W2TcAsSe5 (Cm, No. 8) was studied in HSE06, where its theoretical Eg equals 1.44 eV.